Computed values

Calculations on antimony-site tin in Hf₄SbAs₂P (space group #187) (1 out of 4) with HSE yield a density of states N(E) averaged over approximately EF ± 0.4 eV of 0.242 states/eV per atom.